- Mn$_3$NiZn$_4$ (Cmmm, No. 65): WC density of states N(E) averaged over approximately E$_F$ ± 0.2 eV 0.701 states/eV per atom, DOS spin polarization near E$_F$ -48.42 %, maximum spin magnetic moment on a single atom 3.090 Bohr magnetons
- Cr$_2$Te$_3$ (R$\bar{3}$, No. 148), +3.6% uniaxial strain along [0001]: DFT (LDA) (remark: doubtful) density of states N(E) averaged over approximately E$_F$ ± 0.2 eV 0.437 states/eV per atom, DOS spin polarization near E$_F$ 10.18 %